Computed values

a free-standing (100) film of 6 cation layers cut from polar orthorhombic (Pca21) ZrO2, polar axis c, with 1 × (O replaced by 2 F) on each face per 26 Å² cell by r2SCAN+rVV10 (remark: the same calculation in HSE06 missed its lab check; the k-mesh can miss a band edge) → ionization energy from the bulk VBM averaged over both surfaces 8.18 eV
free-standing (100) slab of nonpolar orthorhombic (Pbcn) Hf₀.₅Zr₀.₅O₂ with 6 cation layers, bare slab biaxially strained by +3%, Hf and Zr on alternating cation planes, indices based on a 4.9 × 5.7 × 5.2 Å unit cell by one-shot HSE06 on r2SCAN+rVV10 orbitals and geometries (remark: not checked against measurements; the k-mesh can miss a band edge) → E_vac − E_VBM averaged over both surfaces 8.52 eV, E_vac − E_CBM averaged over both faces 2.72 eV, calculated energy gap (counting any surface states) 5.80 eV
4-cation-layer free-standing (110) slab of α-PbO₂-structured TiO₂ (Pbcn), Miller indices referred to a 4.5 × 5.5 × 4.9 Å cell, clean surface by one-shot HSE06 on r2SCAN+rVV10 orbitals and geometries (remark: this method missed its lab check; the k-mesh can miss a band edge) → ionization energy from the bulk VBM averaged over both surfaces 8.16 eV
freestanding HfO₂ membrane with (100) faces and 4 cation layers, derived from the monoclinic P21/c polymorph, clean surface by HSE06 on r2SCAN+rVV10 geometries (remark: this method missed its lab check; the k-mesh can miss a band edge) → ionization energy from the bulk VBM averaged over both surfaces 8.68 eV
free-standing rs-AlN(100) (bulk space group Fm-3m, thickness of 5 cation layers), clean surface by HSE06 on r2SCAN+rVV10 geometries (remark: this method missed its lab check; the k-mesh can miss a band edge) → ionization energy from the bulk VBM averaged over both surfaces 5.24 eV
free-standing ZrO₂ slab (parent phase: tetragonal P42/nmc, orientation: (101), cation layers: 6), indices referred to a 3.6 × 3.6 × 5.2 Å cell, clean surfaces, 1 Sr substituting for Zr and 1 O vacancy per 45 Å² surface cell, dopants in the top cation layer by r2SCAN+rVV10 (remark: not checked against measurements; the k-mesh can miss a band edge) → ionization energy of the surface near the dopants 6.23 eV, ionisation energy of the far face 7.02 eV, electron affinity (E_vac − E_C), near-dopant face 2.10 eV, electron affinity (EA) at the face farther from the dopants 2.89 eV, calculated energy gap (counting any surface states) 4.12 eV
2-cation-layer free-standing (001) slab of α-PbO₂-structured GeO₂ (Pbcn), Miller indices referred to a 4.3 × 5.3 × 4.8 Å cell, clean surface by HSE06 on r2SCAN+rVV10 geometries (remark: not checked against measurements; the film left that phase as it relaxed, and what it became depends on the search; the k-mesh can miss a band edge) → E_vac − E_VBM averaged over both surfaces 9.50 eV, E_vac − E_CBM averaged over both faces 4.17 eV, calculated energy gap (counting any surface states) 5.33 eV
free-standing (001) slab of polar orthorhombic (Pca21) HfO₂ with 6 cation layers, polar c axis, 1×2 cell, 2 OH⁻ on the P+ face and 2 H⁺ on the P− face, 2 Dy_Hf + 1 V_O per 52 Å² cell, Dy in the outermost cation layer of the P+ face by one-shot HSE06 on r2SCAN+rVV10 orbitals and geometries (remark: not checked against measurements; includes a lasting rearrangement of the host; sensitive to the arrangement of H; the k-mesh can miss a band edge; 4f levels left out) → surface ionization energy at the positive end of the polarization 7.37 eV, ionization energy of the negative polar surface 6.20 eV, electron affinity χ of the positively poled surface 2.49 eV, depth of the conduction band minimum below the vacuum level of the negative polar face 1.33 eV, calculated energy gap (counting any surface states) 4.88 eV